Calculated properties

At the harmonic transition-state theory on RPBE//rev-vdW-DF2 level, scission of CH₃CH₂CHC* into CH₃CHCHC* and H* on γ-TiAl(110) terminated by Al shows a log10(k1/s⁻¹), forward step, T = 200 °C of 3.0, a log10(k1/s⁻¹), forward step, T = 300 °C of 4.7, a log10(k1/s⁻¹), forward step, T = 400 °C of 6.0 and a log10(k_rev/s⁻¹) at 300 °C, per site at unit coverages of 3.2. At the PBEsol ΔSCF on HSE06 geometries level, an O atom (bonded to 3 Si at 1.82 to 1.86 Å; 4.2 Å from the defect's centre; 1.0 Å into the amorphous SiO2 from the interface at the Si face (0001) of 4H-SiC) at an O vacancy (charge +2; 3.0 Å into the amorphous SiO2 from the interface at the Si face (0001) of 4H-SiC) in a stack of nitrided SiO₂/4H-SiC (polar faces) (remark: atoms' shifts narrowly missed their lab check; one small model of the interface) shows a final-state term of ΔEB(O 1s) relative to the same atom in the defect-free model of -0.42 eV. At the r2SCAN level, the Al_Ti defect in TiB₂ in P6/mmm, hexagonal (remark: not checked against measurements; may not be converged with the cell's size) shows an Al impurity formation energy, referenced to bulk Al and bulk Ti of 3.44 eV. At the ωB97X-D3(BJ) level, gaseous BH(PH3)⁺ (doublet, cation of: hydrido(phosphine)boron) shows a B Hirshfeld charge of 0.27 e, a Hirshfeld charge on the terminal H atom bonded to the central B of 0.02 e, a total Hirshfeld charge q of the PH3 moiety of 0.71 e, a Hirshfeld atomic spin population of boron of 0.76, a Hirshfeld spin population of the monatomic H ligand on the central B of 0.04 and a net spin on coordinated PH₃ by Hirshfeld partitioning of 0.20. At the HISS level, a near-interface Si dangling bond with three O back-bonds at SiO₂/Si-strained Si₀.₇₅Ge₀.₂₅(001) (3.6 Å into the amorphous SiO2 from interface 2) (remark: one site in one model; the same calculation in HSE06 missed its lab check) shows a U_eff (q = 0) of 1.99 eV. According to LAK on r2SCAN geometries, a Zn atom (neighbours O at 1.99, 1.99 and 1.99 Å; H at 1.62 Å; nearest metal Zn at 2.91 Å; 1.62 Å from the defect) at interstitial H (charge -1; as H on metal; nearest metals Zn at 1.6 Å, Zn at 1.8 Å, In at 2.2 Å, Zn at 2.6 Å and Zn at 3.4 Å) in amorphous InZnO_x (In/Zn = 1/3) (remark: such values missed their lab check; a learned potential made the glass; usually not the lowest form at this charge; includes a lasting rearrangement of the glass) has a ⁶⁷Zn quadrupolar coupling constant C_Q of 10.6 MHz and an electric-field-gradient (EFG) asymmetry η of 0.66. According to transition-state theory on r2SCAN+rVV10, the reaction [C2H3O2]* + HfCl4 → Cl* + [C2H3O2]HfCl3* at a full inhibitor layer of acetic acid (bound by AcOH + OH* → C2H3O2* + H2O; 6.7 per nm²), less one molecule per cell, on amorphous HfO₂ with 6.7×10¹⁴ OH/cm² (1.19 nm² cell, gas at 10 Pa) (remark: not checked against measurements; an unconfirmed saddle; in the adsorbed product the ligand only bridges to the surface; one patch of a glass that a learned potential made; the product can fall back, so it assumes a further step that takes 1 s; with estimated vibrations) has a log10 of the net rate per site in s⁻¹ at 150 °C, for this reaction in the absence of competing ones of -4.1, a log10 of the net rate per site in s⁻¹ at 250 °C, for this reaction in the absence of competing ones of -1.7 and a log10 of the net rate per site in s⁻¹ at 350 °C, for this reaction in the absence of competing ones of -2.2. According to BEEF-vdW on rev-vdW-DF2 geometries, an ordered monolayer of the carboxylic acid C19H38O2 (R-COOH → RCOO* + ½ H2, R = octadecyl) on clean Mo(110) single-crystal surface (4.77 molecules per nm², 1 per cell) (remark: not checked against measurements) has a substrate work function before coating of 4.79 eV. According to r2SCAN+rVV10, the reaction O-H* + HfCp2Me2 → O-Hf(C5H5)Me2* + CpH (HfCp2Me2 = bis(cyclopentadienyl)dimethylhafnium) on amorphous TiO₂ with 4.1×10¹⁴ OH/cm² (1.46 nm² cell) (remark: this method missed its lab check on barriers; one patch of a glass that a learned potential made) has an activation barrier from the adsorbed state of 1.16 eV and an apparent activation energy relative to the separated reactants of 0.07 eV. According to scalar-relativistic LDA, an isolated pair of neutral Ne and Mn atoms (lowest electronic state found, relative to the separate atoms) (remark: not checked against measurements) has an interaction energy at a separation of 0.4 Å of 1015.6 eV, an interaction energy at a separation of 0.45 Å of 710.6 eV, an interaction energy at a separation of 0.5 Å of 507.0 eV, an interaction energy at a separation of 0.6 Å of 275.7 eV, an interaction energy at a separation of 0.7 Å of 164.0 eV and an interaction energy at a separation of 0.8 Å of 104.7 eV. According to PBE0-D3(BJ)//ωB97X-D3(BJ), the reactant complex of the gas-phase ligand exchange MoH2Cp2 + AlCl3 → MoH2CpCl + AlCpCl2 (singlet) (remark: not checked against measurements) has a H(298 K) − ΣH(free reactants, 298 K) of -149.1 kJ/mol. At the optB88-vdW//rev-vdW-DF2 level, atomic N adsorbed on Si-terminated tetragonal MoSi2(112) precovered with 9.7 N per nm² (1.24 nm² cell) (remark: the same calculation in rev-vdW-DF2 missed its lab check on clean surfaces; the surface itself rearranges; the layer rearranges into a lower form than its reference; the layer has a lower arrangement that the search missed; may include a further rebuilding of the surface) shows a ΔE_form (ref. NH₃(g) and H₂(g)) of 0.16 eV and a weakening of adsorption relative to the clean surface (positive if weaker) of 0.38 eV.